r2SCANh run on sodium lanthanum mercury oxide (NaLa3HgO6) (R-3c, #167) finished: theoretical band gap = 3.6 eV
r2SCAN+rVV10 run on rubidium chromium chloride (RbCrCl3) (P2_1/c, #14) finished: heat of formation = -1.8 eV/atom
r2SCAN meta-GGA run on YNp2CN2 (P4/nmm, #129) finished: mass density = 10.89 g/cc, cohesive energy (E_coh) = 6.24 eV/atom
HSE06 hybrid DFT run on potassium copper oxide (KCu3O2) (P-3m1, #164) finished: net magnetic moment μ = 0.0 Bohr magnetons per atom
r2SCAN+U run on CsAgFeF6 (C2/c) finished: heat of formation = -2.3 eV/atom
r2SCAN meta-GGA run on AcSI (R-3m, #166) finished: heat of formation = -2.3 eV/atom
r2SCAN meta-GGA run on Li3Ir3SnC (R3) finished: heat of formation = -0.1 eV/atom
GGA-PBE run on cesium aluminum oxide (CsAlO2) (Fd-3m, #227) finished: mass density = 4.61 g/cc, energy above the convex hull of competing phases = -157 meV atom⁻¹, cohesive energy (E_coh) = 5.09 eV/atom